First-principles data

With rev-vdW-DF2//r²SCAN+rVV10, we obtain for the etch step F2(g) → F (on a further Ge) + F (on a further Si), with the surface's Si-Ge and Ge-F parted, and Ge-F formed (the first reaction of F2 near the Si-Si back bond of (*Si)SiF3; once the site has reacted with 2 F2) on Si0.5Ge0.5(100)-(2×1), with one F on each dimer atom (near the site: one Si atom starts bonded to Si at 2.34, Si at 2.36, Si at 2.38, Ge at 2.40 Å, 1.22 nm² cell) (remark: r2SCAN+rVV10 missed its lab check on barriers; another bond may react more easily; one random arrangement of the alloy; the saddle may be that of another motion) a forward activation barrier starting from the adsorbed reactant of 0.06 eV, a transition-state energy relative to the separated reactants of -0.08 eV, a reverse reaction barrier of 5.65 eV and an overall energy barrier (largest energy rise from any state to any later state) of 0.06 eV. Calculations on the reaction SnH4(g) → SnH3* + H* (dissociative adsorption) at the two atoms of one dimer (bare Ge and bare Ge) on otherwise Cl-terminated Ge(001)-(2×1) (2.56 nm² cell) with HSE06-D3(BJ)//r²SCAN+rVV10 with a ωB97M-V cluster correction (remark: r2SCAN+rVV10 missed its lab check on barriers) yield a surface reaction barrier from the adsorbed reactant, E$_{act}$ of 0.34 eV, a transition-state energy relative to the separated reactants of -0.61 eV and an E$_{a}$,rev of 1.62 eV. Calculations on the etch step F2(g) → 2 F (together on a further Si), with the surface's Si-Si and Si-H parted, and Si-H formed (the first reaction of F2 near the Si-Si dimer bond of (*Si)2(*SiH)SiF) on Si(100)-(2×1) passivated with one H per dimer atom (two per dimer) (1.18 nm² cell) with RPBE//r²SCAN+rVV10 (remark: r2SCAN+rVV10 missed its lab check on barriers; another bond may react more easily; the saddle may be that of another motion) yield a forward activation barrier starting from the adsorbed reactant of 0.04 eV, a transition-state energy relative to the separated reactants of 0.10 eV and an overall energy barrier (largest energy rise from any state to any later state) of 0.10 eV. With ωB97M-V//r²SCAN+rVV10, we obtain for the reaction O-H* + O-Fe(iPr-amd)* → (O)2Fe* + HiPr-amd (later ligand exchange; following O-H* + Fe(iPr-amd)2 → O-Fe(iPr-amd)* + HiPr-amd; the grafted Fe is bonded to one O of the surface; iPr-amd = N,N'-diisopropylacetamidinato) on amorphous SiO2 with 4.1 OH per nm² (1.45 nm² cell) (remark: r2SCAN+rVV10 missed its lab check on barriers; a lower path may exist; may be largely strain; one patch of a glass that a learned potential made) an activation energy of 0.19 eV, a barrier for the back reaction of the adsorbed products of 1.19 eV and an overall energy barrier including desorption (largest rise from any state to a later one) of 2.40 eV. With HSE06-D3(BJ)//r²SCAN+rVV10, we obtain for the reaction N-H* + Si(NCO)4 → N-Si(NCO)3* + HNCO (first ligand exchange) on β-Si3N4(0001) with 6.0 NH2 and 6.0 NH per nm² (1.50 nm² cell) (remark: r2SCAN+rVV10 missed its lab check on barriers) an E(TS) − E(adsorbed reactants) of 0.29 eV, a transition-state energy relative to the separated reactants of -0.50 eV, a transition-state energy relative to the adsorbed products of 0.61 eV and an overall energy barrier including desorption (largest rise from any state to a subsequent one) of 0.48 eV. Calculations on the etch step NF3(g) → 3 F (each on 1 Ga) + N (on 1 N), which frees N2, with the surface's Ga-N formed, and Ga-N and Ga-N parted (NF3 breaking its N-F bond) on bare (10$\bar{1}$0)-oriented GaN substrate (0.99 nm² cell) with r²SCAN+rVV10 (remark: not checked against measurements) yield an E(TS) − E(adsorbed reactants) of 0.10 eV, a transition-state energy relative to the separated reactants of -0.32 eV, an E$_{a}$,rev of 7.85 eV and an overall activation energy (maximum energy increase from any state to any subsequent state) of 0.10 eV.